Computed values

With OFR2, we obtain for platinum silicide (No. 194) (using the PtGe cell parameters) a theoretical band gap of 0.00 eV. Experiment gives unstrained PtSi (phase not stated) a band gap of 0 eV (metallic, no gap). With DFT-PBEsol, we obtain for Cd4SSe2Te (No. 123) a density of 6.919 g/cm³, a mean distance to the nearest neighbour of 2.728 Å, a lattice constant a of 4.028 Å, a lattice constant c of 11.35 Å and a mean distance from the Cd site to its 6 nearest neighbours of 2.845 Å. Calculations on TiMo2Ni (No. 166) with PET-OMat-S (machine-learned potential) yield a volume of 15.0 Å³ per atom. Calculations on FePdPt2Ni4 (No. 115) with DFT-PBEsol yield a volume of 12.3 Å³ per atom. With DFT (r2SCAN), we obtain for CsAgCdSe2 (No. 119) (using the CsAgCdTe2 cell parameters) an onset of strong absorption (10 per μm) of 2.975 eV, a reflectance at 589 nm of 19.31 %, a refractive index at 589 nm of 2.522, an extinction coefficient at 589 nm of 0.312, a refractive index at 193 nm of 1.855 and an extinction coefficient at 193 nm of 1.823. With GW (G₀W₀@r2SCAN), we obtain for K2TaNbO6 (No. 8) (ε_[001] = +1%, uniaxial) a theoretical band gap of 3.51 eV. In experiments on unstrained KTa0.5Nb0.5O3 (alloy), the band gap is 3.6 eV. Calculations on Na2AlGaS4 (No. 5) with DFT (LDA) yield a formation energy of -1.19 eV per atom. Calculations on KAgO2 (No. 12) with vdW-DF2 yield a lowest optical phonon at the zone centre (negative if imaginary) of 100.6 cm⁻¹. Calculations on Sc2GeSe4 (No. 227) with PBE0 yield a theoretical smallest direct gap of 1.934 eV. Calculations on Mg6SnO8 (No. 225) ((001)-plane biaxial strain: +0.75%) with LAK yield a theoretical band gap of 4.86 eV. Calculations on Mn3Ge (Pm-3m) (-3% uniaxial strain along [001]) with PET-OMat-S (machine-learned potential) yield a volume of 12.2 Å³ per atom. Calculations on PbSi5 (No. 42) (ε_[100] = -1%, uniaxial) with DFT (r2SCAN) yield a lattice constant a of 3.938 Å, a lattice constant b of 9.647 Å, a lattice constant c of 30.34 Å, a density of 4.006 g/cm³, a mean distance to the nearest neighbour of 2.402 Å and a shortest distance from Si to its first shell of neighbours of 2.350 Å.